Calculated properties

DFT-LDA run on monoclinic Ni2Ru2CoRh in Cm, monoclinic, at 16 GPa finished: magnetization M = 0.19 μB/atom
rMS-RPBEl run on Ta2Mn3Al in P4/mmm finished: magnetization M = 0.28 μB/atom
MS1 run on rhombohedral CoRhTiGe in R3m, rhombohedral, +1.6% biaxial strain in the (0001) plane finished: magnetization M = 0.00 μB/atom
DFT-LDA run on Fe2Mn in P-3m1 finished: magnetization M = 1.40 μB/atom